Calculated properties

Sc$_6$Co$_2$Bi [Immm] by r2SCAN meta-GGA => N(E$_F$) 0.62 per eV per atom
MgPt$_3$In$_2$ [P2/m] by r2SCAN meta-GGA => ħω_p (intraband, unscreened) 6.31 eV, smallest principal Drude plasma energy ħω_p 4.96 eV, lowest plasmon frequency 14.47 eV, −ε′/ε″ (633 nm) 0.73, fraction of incident sunlight absorbed by an opaque specimen 33 %, visible transmittance T$_{vis}$ at a film thickness of 10 nm 37 %